{"compound": "RbClF4", "space_group": "I4/mcm", "method": "r2SCAN+rVV10", "K_0 [GPa]": 24, "shear modulus [GPa]": 4, "Young's modulus [GPa]": 12}
{"compound": "Co2NiBe2B", "space_group": "Cmcm", "method": "DFT (r2SCAN)", "K_0 [GPa]": 247, "shear modulus [GPa]": 153, "Young's modulus [GPa]": 380}
{"compound": "antiperovskite Y3SnC", "method": "DFT (r2SCAN)", "K_0 [GPa]": 87, "shear modulus [GPa]": 68, "Young's modulus [GPa]": 161}
{"compound": "Zn2GeSiN4", "space_group": "Pc", "method": "r2SCAN+rVV10", "K_0 [GPa]": 204, "shear modulus [GPa]": 114, "Young's modulus [GPa]": 288}
{"compound": "NaCl-type ScSe", "method": "DFT (r2SCAN)", "K_0 [GPa]": 89, "shear modulus [GPa]": 45, "Young's modulus [GPa]": 115}
{"compound": "Cs2TeO4", "space_group": "P4122", "method": "DFT (r2SCAN)", "K_0 [GPa]": 29, "shear modulus [GPa]": 13, "Young's modulus [GPa]": 33}
{"compound": "K2InSb2", "space_group": "Pnma", "method": "r2SCAN+rVV10", "K_0 [GPa]": 15, "shear modulus [GPa]": 8, "Young's modulus [GPa]": 20}
{"compound": "Li2AlCl5", "space_group": "P21", "method": "r2SCAN+rVV10", "K_0 [GPa]": 12, "shear modulus [GPa]": 6, "Young's modulus [GPa]": 16}